Computed values

MgO (Fm-3m), substitutional N on the O site neighboring substitutional Na on the Mg site, charge +1, spin 1/2, about Cs symmetry, nucleus: Mg with 5 O at 1.92 to 2.17 Å and 1 N at 1.96 Å, 1.96 Å from the atom with the most spin by HSE (remark: this charge is never the stable one) → ²⁵Mg quadrupolar coupling constant C_Q 12.5 MHz, nuclear quadrupole coupling asymmetry η 0.57, Voronoi spin population of the atom -0.003 electrons, local s-channel spin population (PAW-sphere projection) -0.001 electrons, site-projected net spin of p character (PAW sphere) -0.002 electrons, d-orbital spin population in the atom's PAW sphere -0.001 electrons
wurtzite AlN (P63mc), Be on Al's site next to Mg on Al's site, charge -1, spin 1/2, about Cs symmetry, nucleus: Mg with 4 N at 1.98 to 2.20 Å, part of the defect, 2.2 Å from the atom with the most spin by HSE → ²⁵Mg quadrupolar coupling constant C_Q 19.3 MHz, nuclear quadrupole coupling asymmetry η 0.20, Voronoi spin population of the atom 0.034 electrons, local s-channel spin population (PAW-sphere projection) -0.001 electrons, site-projected net spin of p character (PAW sphere) 0.009 electrons, d-orbital spin population in the atom's PAW sphere 0.005 electrons